Calculated properties

tetragonal Cl$_{5}$NbSTl$_{2}$ [#107] by r²SCAN+rVV10 => 3p-projected electron count per Cl site in the occupied bands 5.4, band center ε_3p − E$_{VBM}$ of occupied Cl states -2.16 eV
orthorhombic Al$_{6}$LaNi$_{6}$ [#71] by r2SCAN => 5d-projected electron count per La site in the occupied bands 2.8, occupied La 5d band center relative to the Fermi level -2.87 eV, 4f-projected electron count per La site in the occupied bands 0.2, occupied La 4f band center relative to the Fermi level -1.97 eV, 3d-projected electron count per Ni site in the occupied bands 8.8, occupied Ni 3d band center relative to the Fermi level -2.10 eV
triclinic C$_{14}$H$_{4}$N$_{4}$F$_{6}$ [#2] by r²SCAN+rVV10 => 2p-projected electron count per C site in the occupied bands 2.4, band center ε_2p − E$_{VBM}$ of occupied C states -5.19 eV, 1s-projected electron count per H site in the occupied bands 0.7, band center ε_1s − E$_{VBM}$ of occupied H states -5.39 eV, 2p-projected electron count per N site in the occupied bands 3.5, band center ε_2p − E$_{VBM}$ of occupied N states -3.35 eV
tetragonal B$_{2}$Rh$_{2}$Sr [#139] by r2SCAN => 4d-projected electron count per Rh site in the occupied bands 8.2, occupied Rh 4d band center relative to the Fermi level -3.68 eV, 2p-projected electron count per B site in the occupied bands 2.4, occupied B 2p band center relative to the Fermi level -3.76 eV